Calculated properties

Within r²SCAN, CrWY2Si2C in Cm, #8 is found to have a states at Fermi level with spin-orbit coupling of 0.27 per eV per atom and a cohesive energy with spin-orbit coupling of 5.74 eV/atom. Within r²SCAN+rVV10, Sn2Ba5P6 in Pbam, #55 is found to have an energy of formation of -1.1 eV/atom. Within r²SCAN with spin–orbit coupling, CuYCs2Br6 in Fm-3m, #225 is found to have a valence spin splitting of 0.00 meV, a valence spin splitting coefficient α of 0.00 eV Å, a conduction spin splitting of 0.00 meV and a conduction spin splitting coefficient α of 0.00 eV Å. AlK3S3 in C2/m, #12 was studied in r²SCAN+rVV10, where its electron density of states mass equals 0.39 m_e, its effective density of conduction states at 300 K equals 6.2e+18 per cm³, its distance to the next conduction band equals 1.31 eV, its hole mass equals 5.2 m_e, its hole density of states mass equals 4.6 m_e and its effective density of valence states at 300 K equals 2.5e+20 per cm³. WSr3N3 in P63/m, #176 was studied in r²SCAN, where its shear modulus equals 33.1 GPa, its Young's modulus equals 84.1 GPa, its Poisson ratio equals 0.27, its density equals 5.56 g/cm³, its hydrostatic bulk modulus equals 60.9 GPa and its universal anisotropy index equals 0.09. Within r²SCAN+U, Li4Cu3MnP4O16 in Pm, #6 is found to have a net moment of 0.1 μB/atom. AlPd3Li in Cmcm, #63 was studied in r²SCAN, where its field gradient Vzz (Li) equals -0.01 ×10²¹ V/m², its field gradient Vzz (Al) equals -0.15 ×10²¹ V/m², its field gradient's asymmetry (Al) equals 0.19, its quadrupole coupling size (Al) equals 0.532 MHz and its highest NQR line (Al) equals 0.159 MHz. NiBaCl5 in Immm, #71 was studied in r²SCAN+U+rVV10, where its hole mass (along b) equals 0.88 m_e, its hole mass (along a) equals 2.9 m_e and its hole mass (along c) equals 12 m_e. Fe2CaO4 in Pmmn, #59 was studied in r²SCAN+U, where its electron density of states mass equals 4.2 m_e, its effective density of conduction states at 300 K equals 2.2e+20 per cm³, its distance to the next conduction band of its spin equals 0.08 eV, its hole mass equals 1.9 m_e, its hole density of states mass equals 3.6 m_e and its effective density of valence states at 300 K equals 1.7e+20 per cm³. SrRb2P4O12 in I-4, #82 was studied in r²SCAN, where its mean electron mass equals 0.53 m_e. AuPdY2 in Amm2, #38 was studied in r²SCAN, where its colour CIELAB (L*) equals 76, its colour CIELAB (a*) equals -1, its colour CIELAB (b*) equals 5 and its colour CIELAB (C*) equals 5. Ca2MnO3Cl in P4/nmm was studied in r²SCAN+U+rVV10, where its volume equals 14 Å³/atom. Cs5AsS4Cl2 in Amm2, #38 was studied in r²SCAN+rVV10 shifted to the HSE06 gap, where its refractive index at 589 nm (along a) equals 1.83, its refractive index at 589 nm (along b) equals 1.82 and its refractive index at 589 nm (along c) equals 1.82. Within r²SCAN, AuPd5Sc4 in C2/m, #12 is found to have a states at the Fermi level per eV per atom of its element (Sc 3d) of 0.77, a states at the Fermi level per eV per atom of its element (Pd 4d) of 0.19 and a states at the Fermi level per eV per atom of its element (Au 5d) of 0.095. Within r²SCAN, FeZrBC in P4/nmm, #129 is found to have a permittivity at 633 nm (ε1) of 0.14 and a permittivity at 633 nm (ε2) of 23. Within r²SCAN, Cu2SrGe2 in P4/nmm, #129 is found to have a nearest neighbours (Cu–Ge) of 2.48 Å and a nearest neighbours (Sr–Ge) of 3.25 Å. Within r²SCAN, AgPd4Ni in P4/mmm, #123 is found to have an energy of formation of 0.0 eV/atom. Within r²SCAN+rVV10, GdLi3I2Br4 in C2, #5 is found to have a sizes of spin moments (with spin-orbit coupling, Gd) of 6.95 μB and a net spin moment (with spin-orbit coupling) of 6.98 μB per formula unit. KBiF6 in Ia-3 was studied in r²SCAN, where its electrons per atom (filled shells, F 2p) equals 5.6 and its band centre from the valence band top (filled shells, F 2p) equals -0.91 eV. Pd3YbB in Pm-3m, #221 was studied in r²SCAN, where its net moment equals 0.0 μB/atom. Within r²SCAN, BeTi in Pm-3m, #221 is found to have a colour CIELAB (L*) of 81, a colour CIELAB (a*) of -1, a colour CIELAB (b*) of 1 and a colour CIELAB (C*) of 1. Within r²SCAN, Al2IrHf in Cmcm, #63 is found to have a colour CIELAB (L*) of 78, a colour CIELAB (a*) of -1, a colour CIELAB (b*) of 6 and a colour CIELAB (C*) of 6. Within r²SCAN+U, NbNpRbO6 in Imma, #74 is found to have a sizes of spin moments (with spin-orbit coupling, Np) of 0.97 μB. Within r²SCAN, Cr2Os3Ir3 in Pm is found to have an electrons per atom (filled shells, Cr 3d) of 5.1, a band centre from the Fermi level (filled shells, Cr 3d) of -2.42 eV, an electrons per atom (filled shells, Os 5d) of 6.9, a band centre from the Fermi level (filled shells, Os 5d) of -3.72 eV, an electrons per atom (filled shells, Ir 5d) of 7.8 and a band centre from the Fermi level (filled shells, Ir 5d) of -4.05 eV. When Sc2Se3 (Fddd) is measured, the band gap is 2.13 eV. Sc2Se3 in C2/m was studied in HSE06, where its calculated band gap equals 1.4 eV. DyAgSn in P63mc was studied in r²SCAN, where its shear modulus equals 46.2 GPa, its Young's modulus equals 116 GPa, its Poisson ratio equals 0.26, its density equals 9.13 g/cm³, its hydrostatic bulk modulus equals 78.2 GPa and its universal anisotropy index equals 0.18. GaCsH2 in Pnma, #62 was studied in r²SCAN, where its energy above hull equals 0.0 meV/atom, its cohesive energy equals 2.37 eV/atom and its density equals 3.80 g/cm³. Within r²SCAN, Ru2CsO8 in R-3m, #166 is found to have a site moments (Ru) of 0.20 μB. Within r²SCAN, ScNiS2 in P3m1, #156 is found to have a permittivity at 633 nm (ε1) of 8.2 and a permittivity at 633 nm (ε2) of 11. Ti3MnS8 in R-3m, #166 was studied in r²SCAN+rVV10, where its field gradient Vzz (Mn) equals -1.98 ×10²¹ V/m², its field gradient's asymmetry (Mn) equals 0.03, its quadrupole coupling size (Mn) equals 15.8 MHz, its highest NQR line (Mn) equals 4.73 MHz, its field gradient Vzz (Ti) equals -1.74 ×10²¹ V/m² and its field gradient's asymmetry (Ti) equals 0.21. AlInHf4 in C2/m, #12 was studied in r²SCAN, where its reflectance (450 nm) equals 48 %, its reflectance (550 nm) equals 51 %, its reflectance (633 nm) equals 54 % and its reflectance (650 nm) equals 55 %. Within r²SCAN, WGd3B7 in Cmcm, #63 is found to have a largest spin moment within a sphere of 7.05 μB and a best other order less best altermagnet of -26 meV per magnetic atom.